First-principles data

## tungsten telluride (P$\bar{6}$m2), sheet, number of layers: 2
r2SCAN+rVV10 results
cleavage energy: 0.4 J/m²

## BaScSi (P4/nmm)
PBEsol results
density of states within about 0.2 eV of the Fermi energy: 0.994 states/eV per atom

## In2AlAs3 (C2)
PBEsol results
Hill-averaged shear modulus G$_{H}$: 30.35 GPa
VRH Young's modulus: 78.10 GPa
polycrystalline Poisson's ratio ν (Hill average): 0.286
Vickers hardness (empirical model): 4.583 GPa

## NbFeGe (Pnma), (010) surface, 7.6 Å film
PBEsol results
net spin moment: 0.4 μ_B/atom

## Pt$_{3}$Ag$_{5}$ (P4/mmm), Cd-on-Ag substitution (site 2 of 3), 1 of 20 replaced
HSE06 results
ΔE$_{sub}$: -0.7 eV

## Nb2Mo3 (R-3m), (10-11) surface, 11.2 Å film
r2SCAN+rVV10 results
vacuum work function: 3.5 eV

## MgCdCu2O4 (Cmmm)
HSE06 results
remark: doubtful: a missing or small moment may come from starting with too little spin, or none
calculated electronic band gap: 0.0 eV

## ordered In$_{0.5}$Al$_{0.5}$P$_{0.5}$Sb$_{0.5}$ (P222$_{1}$), As-on-Sb substitution, with 12.5% arsenic
LC-ωPBE results
remark: doubtful: differences from other cells or methods may come from unequal k-meshes, smearings or other settings
calculated widest DOS gap near the Fermi level E$_{F}$: 5.268 eV
calculated occupied-unoccupied gap: 5.268 eV